Computed values

* R3c BiFeO₃ (112̄0)/F4̄3m SiC (110): r2SCAN+rVV10 separation work 3.54 J m-2, d_min (film–substrate) 1.65 angstrom, interface dipole Δ -0.93 eV
* ZnGa₂O₄ (001)/Ni (111) interface: r2SCAN+rVV10 (remark: this method failed a lab check: a work of adhesion's change between two substrates) ideal work of separation (W_sep) 1.50 J m-2, adhesion energy W_ad (capped at twice the metal's surface energy) 1.50 J m-2, Young contact angle θ_Y 113 deg
* C2/m Ni3Sn4(100) on Pm-3n Nb3Au(100): r2SCAN+rVV10 separation work 3.41 J m-2, d_min (film–substrate) 2.43 angstrom, work function difference (Ni₃Sn₄ minus Nb₃Au) 0.63 eV
* I4/m Zr5Te4(110) on P63/mmc Ti2AlC(0001): r2SCAN+rVV10 separation work 2.36 J m-2, d_min (film–substrate) 2.75 angstrom, work function difference (Zr₅Te₄ minus Ti₂AlC) -1.18 eV
* P6̄2m Pd₂Si (0001)/Pa3̄ SrN₂O₆ (111): r2SCAN+rVV10 (remark: this method failed a lab check: work of separation) separation work 0.43 J m-2
* Pm-3m SrTiO3(100) on F-43m ZnTe(100): r2SCAN+rVV10 separation work 0.76 J m-2, d_min (film–substrate) 1.93 angstrom, interface dipole Δ -2.71 eV
* Pnma NiSi (001)/P4/mmm FePt (001): r2SCAN+rVV10 separation work 4.29 J m-2, d_min (film–substrate) 2.30 angstrom, work function difference (NiSi minus FePt) 0.07 eV
* P63/mmc Zn(0001) on C2/c LuNbO4(010): r2SCAN+rVV10 (remark: this method failed a lab check: work of separation) separation work 0.39 J m-2
* P6322 Ni3N(0001) on P42/mnm CoGa3(111): r2SCAN+rVV10 separation work 3.39 J m-2, d_min (film–substrate) 2.23 angstrom, work function difference (Ni₃N minus CoGa₃) 1.04 eV
* Fd3̄m Bi₂Ir₂O₇ (100)/Fm3̄m LaSb (100): r2SCAN+rVV10 separation work 2.14 J m-2, d_min (film–substrate) 2.19 angstrom, work function difference (Bi₂Ir₂O₇ minus LaSb) 1.01 eV
* Pnma BaCO₃ (001)/F4̄3m GaN (111)A: r2SCAN+rVV10 separation work 1.62 J m-2, d_min (film–substrate) 1.96 angstrom, interface dipole Δ -1.76 eV
* R3̄m Bi (011̄2)/P312 SrGeTeO₆ (112̄2): r2SCAN+rVV10 (remark: this method failed a lab check: work of separation) separation work 0.64 J m-2
* Fm-3m Cs2SnCl6(100) on I41/a SrMoO4(001): r2SCAN+rVV10 separation work 0.22 J m-2, d_min (film–substrate) 3.05 angstrom, interface dipole Δ -0.61 eV
* P4/mmm MnAl (001)/Pca2₁ PtGeSe (010): r2SCAN+rVV10 (remark: this method failed a lab check: work of separation) separation work 2.38 J m-2
* Fm3̄m TiN (100)/I4₁/a ZrGeO₄ (001): r2SCAN+rVV10 (remark: this method failed a lab check: work of separation) separation work 1.29 J m-2
* Pm3̄m TmIn₃ (110)/Fd3̄m YIr₂ (110): r2SCAN+rVV10 separation work 3.67 J m-2, d_min (film–substrate) 2.66 angstrom, work function difference (TmIn₃ minus YIr₂) -1.03 eV
* Fm3̄m Co₂FeSi (110)/Fddd Sc₂Te₃ (001): r2SCAN+rVV10 (remark: this method failed a lab check: work of separation) separation work 1.78 J m-2
* Fe(110) on NbO(110) (niobium monoxide structure): r2SCAN+rVV10 ideal work of separation (W_sep) 3.47 J m-2, adhesion energy W_ad (capped at twice the metal's surface energy) 3.47 J m-2, Young contact angle θ_Y 77 deg, interfacial separation 1.84 angstrom
* BAs (110)/Ag (001) interface: r2SCAN+rVV10 (remark: this method failed its lab check) ideal work of separation (W_sep) 1.39 J m-2, adhesion energy W_ad (capped at twice the metal's surface energy) 1.39 J m-2, Young contact angle θ_Y 86 deg
* P4₂/nmc ZrO₂ (100)/F4̄3m CdSe (110): r2SCAN+rVV10 separation work 0.70 J m-2, d_min (film–substrate) 2.23 angstrom, interface dipole Δ -1.85 eV
* R-3m PtCoO2(0001) on Pbam Bi2Al4O9(010): r2SCAN+rVV10 (remark: this method failed a lab check: work of separation) separation work 1.29 J m-2
* P6/mmm ThIr₅ (0001)/Pm3̄m NbRh₃ (111): r2SCAN+rVV10 separation work 5.40 J m-2, d_min (film–substrate) 2.61 angstrom, work function difference (ThIr₅ minus NbRh₃) 0.22 eV
* Pnnm PtO₂ (010)/F4̄3m AlSb (110): r2SCAN+rVV10 separation work 3.61 J m-2, d_min (film–substrate) 1.76 angstrom, interface dipole Δ 2.80 eV
* P3̄m1 TiS₂ (0001)/P6̄m2 InSe (0001): r2SCAN+rVV10 separation work 0.24 J m-2, d_min (film–substrate) 3.45 angstrom, interface dipole Δ 0.43 eV
* N-terminated tungsten carbide-type TaN (0001)/Cu (111) interface: r2SCAN+rVV10 ideal work of separation (W_sep) 2.97 J m-2, adhesion energy W_ad (capped at twice the metal's surface energy) 2.97 J m-2, Young contact angle θ_Y 53 deg, interfacial separation 1.59 angstrom
* Pm3̄m Ti₃AlC (110)/P3̄m1 CaMg₂Sb₂ (0001): r2SCAN+rVV10 (remark: this method failed a lab check: work of separation) separation work 2.23 J m-2
* Fd3̄m PrPt₂ (110)/F4̄3m ZnS (110): r2SCAN+rVV10 (remark: this method failed a lab check: work of separation) separation work 1.56 J m-2
* Pnma BaCl2(100) on R-3m NaTmS2(0001): r2SCAN+rVV10 separation work 0.36 J m-2, d_min (film–substrate) 2.66 angstrom, interface dipole Δ 2.05 eV
* I4/mmm In (001)/F4̄3m CdTe (100): r2SCAN+rVV10 (remark: this method failed a lab check: work of separation) separation work 0.47 J m-2
* Im3̄m Cs (110)/I4/mmm Bi₂O₂Se (103): r2SCAN+rVV10 (remark: this method failed a lab check: work of separation) separation work 0.74 J m-2
* R3m NiS(10-11) on Pmmn Ag3Sn(001): r2SCAN+rVV10 separation work 1.20 J m-2, d_min (film–substrate) 2.51 angstrom, work function difference (NiS minus Ag₃Sn) 1.08 eV
* P4/nmm LaOF (100)/P2/c ZnWO₄ (110): r2SCAN+rVV10 separation work 0.84 J m-2, d_min (film–substrate) 1.90 angstrom, interface dipole Δ -2.38 eV